{"compound": "Y(SeO3)F", "space_group": "P21/m", "system": "neutral Se vacancy, Se-rich", "method": "DFT (r2SCAN)", "formation energy [eV]": 5.41}
{"compound": "Ba3 Cr1 S5", "space_group": "No. 193", "system": "(11-20)-oriented surface, top layer S, then 2 Ba", "method": "DFT (r2SCAN)", "tensile surface stress averaged over directions [N/m]": 0.7}
{"compound": "polar orthorhombic hafnium(IV) oxide", "space_group": "No. 29", "system": "Sr substituting for Hf adjacent to H at an interstitial site", "method": "DFT (r2SCAN)", "transition level above valence band (-1/-3) [eV]": 3.29}
{"compound": "Al6 Mn1", "space_group": "No. 63", "system": "neutral Mn monovacancy, Mn-rich regime", "method": "DFT (r2SCAN)", "formation energy [eV]": 1.98}